| crystal | space group | case | method | remark | result |
|---|---|---|---|---|---|
| NbIrGe | Pnma | interstitial Li | r2SCAN | - | binding energy Eb of one inserted Li atom -2.75 eV; intercalation voltage for one added Li atom -2.75 V; relaxation volume of one Li interstitial 10.6 Å3; net cell magnetic moment change ΔM for one added Li atom 0.00 Bohr magnetons |
| SrSm2S2F4 | I4/mmm | - | HSE06 | 4f levels left out | calculated band gap Eg 2.6 eV |
| Na₂AuBi | Cmcm | - | HSE06 | - | calculated band gap Eg 0.7 eV |
| InAsTe₃ | P2₁/m | - | HSE06 | - | calculated band gap Eg 0.2 eV |
| In₅Bi₂ | C2/m | - | r2SCAN | - | enthalpy of formation 0.0 eV per atom |
| Cu₂ZrSn | P6₃/mmc | interstitial Cl | r2SCAN | with the framework broken | binding energy Eb of one inserted Cl atom -1.05 eV |
| BiGe₂Te₄ | C2/m | face: (1 0 0) | r2SCAN+rVV10 | - | proportion of the equilibrium crystal habit covered by {100} faces 8 % |
| Cu₂GeTe₂Se | Imm2 | - | r2SCAN | +1.22 eV on another face | DFT-r2SCAN adsorption energy of atomic oxygen 1.724 eV |
| Y6O | R-3 | - | r2SCAN | - | enthalpy of formation -0.9 eV per atom |
| IrAl₁₅Bi₈As₈ | C2 | - | r2SCAN+rVV10 | - | elastic shear modulus 31 GPa; Young's modulus (Y) 79 GPa |
| YTe2S | Cmcm | - | r2SCAN+D4 | - | depth of the highest occupied state below the vacuum level in an isolated layer 4.63 eV; vacuum level offset ΔE_vac between the two sides of an isolated layer 0.00 eV; calculated Eg(monolayer) − Eg(bulk) 0.00 eV; isolated-layer net areal moment density m/A 0 μB per nm²; exfoliation energy per unit area 21.1 meV/Å^2 |
| In₃₁ZrTe₁₆S₃₂ | Cm | - | r2SCAN+rVV10 | - | atomic volume 31 A^3/atom |